First-principles data

Task: estimate the r2SCAN+SOC result for Al4Sb3Se (Pmm2).
Answer: atomic volume 23 A^3/atom